Calculated properties

Within r2SCAN+rVV10, InNiF6 [#148] (remark: doubtful: it includes the strain energy of another functional's geometry) is found to have an energy of formation of -2.36 eV per atom.
InBi [#129] was studied in r2SCAN+D3(BJ), where its density of states within about 0.2 eV of the Fermi level equals 0.243 states/eV per atom.
B20 RuSi (+3% [001] uniaxial strain) was studied in rVV10, where its energy relative to the unstrained cell equals 5.479 meV/atom and its uniaxial stress, positive in tension equals 4.170 GPa.
TaNbAsP [#44] was studied in DFT (r2SCAN) (remark: doubtful), where its Drude plasma energy (mean over directions) equals 1.559 eV.
CsKAuAs [#40] (in the unit cell of RbKAuAs) was studied in hybrid DFT (HSE06), where its lowest optical phonon at the zone centre (negative if imaginary) equals 43.32 cm⁻¹.
Within DFT (r2SCAN), double perovskite NaLa2TaO6 (+1% [100] uniaxial strain) is found to have a volume of 13.9 Å³ per atom.
Within MS2, SrLaGa2 [#38] (remark: doubtful: it includes the strain energy of another functional's geometry) is found to have an energy of formation of -0.47 eV per atom.
BeTe [P4/nmm] was studied in r2SCANh, where its calculated band gap equals 2.71 eV. Experimentally, BeTe (F-43m) has a band gap of 2.8 eV (indirect).